{"compound": "Sn₂GeBr₆", "space_group": "P3̄m1", "method": "r2SCAN+rVV10", "principal EFG component V_zz at the Sn site [×10²¹ V/m²]": 0.85, "EFG asymmetry parameter η at the Sn site": 0.00, "principal EFG component V_zz at the Ge site [×10²¹ V/m²]": 1.33, "EFG asymmetry parameter η at the Ge site": 0.00, "Ge NQCC (absolute value) [MHz]": 6.31, "highest Ge NQR frequency [MHz]": 1.05}
{"compound": "TaW2MoB4", "space_group": "Pmm2", "method": "r2SCAN", "principal EFG component V_zz at the Ta site [×10²¹ V/m²]": -1.67, "EFG asymmetry parameter η at the Ta site": 0.57, "Ta NQCC (absolute value) [MHz]": 128, "highest Ta NQR frequency [MHz]": 26.5, "principal EFG component V_zz at the Mo site [×10²¹ V/m²]": 2.56, "EFG asymmetry parameter η at the Mo site": 0.50}
{"compound": "CaNi₂O₄", "space_group": "Pbcm", "method": "r2SCAN+U", "principal EFG component V_zz at the Ca site [×10²¹ V/m²]": 2.53, "EFG asymmetry parameter η at the Ca site": 0.16, "Ca NQCC (absolute value) [MHz]": 2.49, "highest Ca NQR frequency [MHz]": 0.533, "principal EFG component V_zz at the Ni site [×10²¹ V/m²]": -3.30, "EFG asymmetry parameter η at the Ni site": 0.95}
{"compound": "Ca₂RhIrSn₄", "space_group": "Amm2", "method": "r2SCAN", "principal EFG component V_zz at the Rh site [×10²¹ V/m²]": -3.48, "EFG asymmetry parameter η at the Rh site": 0.92}